Calculations on the Pb$_{\mathrm{Al}}$ defect (next to 2 As and 2 P) in Ga$_{3}$Al$_{3}$P$_{5}$As (P1, #1) (site fraction 1/6) with DFT (PBEsol) (remark: doubtful: it includes the strain energy of another functional's geometry) yield a ΔE$_{sub}$ of 2.45 eV.

Calculations on a sheet of GeBi$_{2}$Te$_{4}$ (R-3m, #166) (layer count 2) with r2SCAN+rVV10 yield an IP of 5.01 eV.